{"formula": "TiPt8", "sg": "I4/mmm", "case": "r2SCAN structure", "xc": "HSE06 + Boltzmann transport with a constant mean free path", "remark": "the same calculation in r2SCAN missed its lab check; the mean Hall coefficient's sign depends on the scattering that is assumed", "ordinary low-field Hall coefficient RH for B ∥ a at 295 K (negative for electrons) [×10⁻¹⁰ m³/C]": 0.156, "RH (ordinary, B → 0, B ∥ c, T = 295 K, negative if electron-like) [×10⁻¹⁰ m³/C]": 0.082, "ordinary Hall coefficient R0 in the weak-field limit at 295 K, averaged over directions (negative for electron-like carriers) [×10⁻¹⁰ m³/C]": 0.132}
{"formula": "A-lanthanum oxide", "case": "C-for-O substitution, most stable configuration of each charge state", "xc": "DFT-r2SCAN", "remark": "the supercell may bias an open shell's anisotropy; not checked against measurements", "dE_f/dε_∥ ((001) biaxial strain, tension positive, charge state -1, EF = E_VBM) [meV/%]": -68, "formation energy strain slope, uniaxial tension ∥ [100], q = -1, EF − E_VBM = 0 [meV/%]": -13}
{"formula": "F_O defect in a-Ga-Zn-O (Ga/Zn = 2/1)", "case": "O site originally coordinated by two Ga at 1.82 and 1.84 Å and one Zn at 1.95 Å", "xc": "DFT-r2SCAN", "remark": "a learned potential made the glass; not checked against measurements; one site in one model; includes a lasting rearrangement of the glass", "ΔE for filling V_O with ½F2 (q = 0 → +1, EF = E_CBM, negative if favorable) [eV]": -4.43, "ΔE for filling V_O with ½F2 (q = +2 → +1, EF = E_CBM, negative if favorable) [eV]": -5.12}
{"formula": "amorphous SiO2 with 4.1 OH per nm²", "case": "loss peak (mostly the O-H stretch of hydrogen-bonded OH bonded to Si; the higher in wavenumber of 2 such) in the infrared difference spectrum (after less before, reacting groups only, field normal to the surface, 20 cm-1 line width) of the step O-H* + HfCl4 → O-HfCl3* + HCl, 1.5 nm² cell", "xc": "r2SCAN+rVV10", "remark": "such values missed their lab check in r2SCAN+rVV10; one small patch, and a learned potential made the glass; the product may have lower forms", "ω_harm [cm^-1]": 3679}